DFT results

transition-state theory on HSE06-D3(BJ)//r²SCAN+rVV10 predicts that the reaction O-H* + HfCl4 → O-HfCl3* + HCl at a full inhibitor layer of benzenethiol (bound by PhSH + OH* → C6H5S* + H2O; 4.2 per nm²) on amorphous HfO2 with 6.7×10¹⁴ OH/cm² (1.19 nm² cell, gas at 10 Pa) (remark: not checked against measurements; from a constrained structure, not a true saddle; one patch of a glass that a learned potential made; other bonds change too; with estimated vibrations) has a lg(r_net / s⁻¹) per site, competing pathways excluded, T = 150 °C of -15.1, a lg(r_net / s⁻¹) per site, competing pathways excluded, T = 250 °C of -12.4 and a lg(r_net / s⁻¹) per site, competing pathways excluded, T = 350 °C of -10.6.
r²SCAN ΔSCF on r²SCAN+rVV10 geometries gives an O atom (bonded to C, and to Ga of the surface) of intact adsorbed CO2 on a-InGaZnO4 with OH coverage of 6.9 nm⁻² (coverage 0.86 per nm²) (remark: not checked against measurements; one small patch, and a learned potential made the glass; the surface is metastable, as it has a lower form; at best metastable, as a reacted form is lower; a bond of the surface opens) an O 1s XPS chemical shift referenced to the O atom bonded to C in the free CO2 molecule of -4.69 eV, an initial-state term of ΔEB(O 1s) relative to O attached to C in CO2 gas of -2.28 eV and a final-state component ΔE_final of the O 1s shift from O bonded to C in CO2 gas of -2.41 eV.
HSE06 (relaxed in HSE06) gives an interstitial H2 molecule in amorphous Ga-Zn oxide (Ga:Zn = 2:1) (Fermi level at the conduction band minimum, against H2 gas) (remark: a learned potential made the glass; not checked against measurements) a formation energy SD across sites bordering voids (H2 undissociated, charge state 0) of 0.09 eV.
r²SCAN+rVV10 gives the band of the rock of CH3 bonded to Si (the highest in wavenumber of 3 such; one mode per cell) at the reacting site after the step SiMe3(NMe2) → SiMe3* + NMe2* on bare AlN(10-10) (0.9 nm² cell) (remark: the product may have lower forms) a contribution of the assigned motion to the band of 59 %.
r²SCAN+rVV10 predicts that the etch step (*Ge)2(*GeBr)GeBr → the surface without it + GeBr2(g) (GeBr2 leaving, with its neighbour's Br) on Ge(100)-(2×1), with one Br on each dimer atom (1.28 nm² cell) has a ZPE(TS) − ZPE(IS) of -0.07 eV.
r²SCAN predicts that the H atom at the [1-210]-axis symmetric tilt grain boundary on the (10-11) plane of hcp Ru (one solute atom per 0.66 nm²) (remark: only its sign was checked against measurements) has an effect of solute on work of separation, per solute atom, Rice-Wang (positive = cohesion-enhancing, negative = embrittling), ground-state solute site on either fracture surface of -0.96 eV and a Δ(2γ_int), solute at its most stable site on either fracture surface of -0.23 J/m².
transition-state theory on r²SCAN+rVV10 predicts that pivalic acid adsorbed on amorphous Al2O3 with 7.2×10¹⁴ OH/cm² (1.11 nm² cell) (remark: not checked against measurements; includes a surface proton's move; one patch of a glass that a learned potential made; the slab has a lower form) has an Arrhenius parameter Ea of molecular desorption at 250 °C of 1.55 eV, a log10 of the attempt frequency for molecular desorption in s⁻¹ at 250 °C of 18.6, a log10 of the molecular desorption rate constant in s⁻¹ at 150 °C of 0.1, a log10 of the molecular desorption rate constant in s⁻¹ at 250 °C of 3.6, a log10 of the molecular desorption rate constant in s⁻¹ at 350 °C of 6.0 and a log10 of the molecular desorption rate constant in s⁻¹ at 450 °C of 7.7.
RPBE on rescaled r²SCAN geometries predicts that a pair of substitutional manganese (replacing aluminum) and interstitial hydrogen atoms in Al (Fm-3m) (108-site supercell, 4.36 Å apart, sharing 1 host neighbour, H beside 4 Al) (remark: not checked against measurements; takes r2SCAN's k-mesh correction, which is too large for this functional) has a binding energy Eb (positive values indicate an attractive interaction) of -0.010 eV.
r²SCAN molecular dynamics gives one impact of a neutral 15 eV Ar atom on clean (100) surface of silicon with buckled dimers in a p(2×2) arrangement (incident along the normal, aimed at a point 0.1 Å from the middle of the widest gap between the top atoms, on a line that passes 2.00 Å from Si 1.4 Å below the top and 0.10 Å from Si 2.7 Å below the top, slab at 0 K, depths below the host's highest atom, negative above it) (remark: one trajectory, not a mean) an Ek(slab) after 1.3 fs of 0.00 eV, an Ek(slab) after 8.9 fs of 0.00 eV, an Ek(slab) after 16.6 fs of 0.00 eV, an Ek(slab) after 24.4 fs of 0.02 eV, an Ek(slab) after 32.8 fs of 0.24 eV and an Ek(slab) after 46.5 fs of 3.18 eV.
optB88-vdW//rev-vdW-DF2 gives the reaction Ti(CH3CH(CH3)O)2(NH)* → Ti(CH3CH(CH3)OH)(CH3CH(CH3)O)N* on N/Ti-terminated TiN(100) (remark: the same calculation in rev-vdW-DF2 missed its lab check) a reaction barrier measured from the adsorbed reactant of 1.94 eV.
r²SCAN on r²SCAN+rVV10 geometries predicts that a slab model of the orthorhombic Pca21 Hf0.5Zr0.5O2 (011) surface (free-standing, 8 cation layers) (polar axis c, Hf and Zr in alternate planes, with 3 × (O replaced by 2 F) on each face per 37 Å² cell) (remark: not checked against measurements; includes the effect of the field from its faces' net charge) has an excess energy normalised to surface area, averaged over both sides, taking the crystal and free HF and H2O at 0 K as zero of -0.848 J/m² and an E_rel w.r.t. bulk monoclinic P21/c, HF(g) and H2O(g) at 0 K of -193.5 meV per cation.
r²SCAN-D4//ωB97X-D3(BJ) gives gaseous Zn(NiPr2)⁺ (triplet, cation of: (diisopropylamido)zinc) (remark: the singlet is spin-contaminated, so the true gap may differ much; a ground state's spin is unsure; the ion is at best metastable) a ΔE_elec(singlet − triplet) of 0.08 eV.
transition-state theory on ωB97M-V//PBE0-D3(BJ) predicts that the gas-phase reaction P(NMe2)3 + HF → PF(NMe2)2 + HNMe2 (remark: not checked against measurements; the barrier from the reactants' complex may be much higher) has a log10 of the rate per molecule in s⁻¹ at a co-reactant partial pressure of 100 Pa and 200 °C of -4.2, a log10 of the rate per molecule in s⁻¹ at a co-reactant partial pressure of 100 Pa and 300 °C of -3.0 and a log10 of the rate per molecule in s⁻¹ at a co-reactant partial pressure of 100 Pa and 400 °C of -2.2.
rev-vdW-DF2 gives the reaction Zn(C2H5)* → Zn* + C2H5* on Rh(111) (remark: this method puts whole depositions too far uphill) a reaction energy for separately adsorbed reactants and products of -0.15 eV.
r²SCAN with semicore states predicts that an O atom (bonded to 4 Zn at 1.87 to 2.40 Å) in amorphous In-Zn oxide (In:Zn = 1:3) (defect-free, quenched sample 4) (remark: such values missed their lab check; a learned potential made the glass; the sign means little, as η is near 1) has a ¹⁷O NMR quadrupolar coupling parameter C_Q of -2.64 MHz.
r²SCAN predicts that a free-standing 1.23 nm thick (111) film of CoSi2 (Fm-3m) (12 atomic layers, both faces Si-terminated and cut 0.77 Å above the next Co layer, with 8.2 N atoms/nm² adsorbed in an ordered layer on the top face) (remark: the adsorbed layer is unstable against desorbing as molecules) has a N(EF) per atom of the conductor of 0.461 states/(eV atom).